We ran r2SCAN+rVV10 on the band of the N-N stretch of NH2 bonded to N (one mode per cell) at the reacting site after the step O-MoCl4* + N2H4 → O-MoCl3(NHNH2)* + HCl (earlier: MoCl5 binds at O-H and loses Cl as HCl) on α-cristobalite SiO2(101) with 4.9 single silanols per nm² (1.6 nm² cell) (remark: not checked against measurements; the product may have lower forms) and found that its IR intensity per cell with the field normal to the surface is 19 km/mol.
When the band of the Mo-N stretch of N bonded to Mo and Si (mixed with the Si-N stretch of N bonded to Mo and Si; twist of NH2 bonded to two Si; one mode per cell) at the reacting site before the step N-MoF5* + N2H4 → N-MoF4(NHNH2)* + HF (earlier: MoF6 binds at N-H and loses F as HF; one surface proton had also moved) on β-Si3N4(0001) covered with NH2 (6.0 nm⁻²) and NH (6.0 nm⁻²) (in-plane cell area of 1.5 nm²) is calculated with r2SCAN+rVV10 (remark: not checked against measurements), the IR intensity per cell with the field normal to the surface is 210 km/mol.
We ran r2SCAN+rVV10 on the band of the Si-H stretch of SiH bonded to three Si (one mode per cell) at the reacting site after the step SbH3(g) → SbH2* + H* (at the two atoms of one dimer (bare Si and bare Si)) on adsorbate-free Si(001)-(2x1) (in-plane cell area of 2.4 nm²) (remark: not checked against measurements; the product may have lower forms) and found that its IR intensity per cell with the field normal to the surface is 11 km/mol.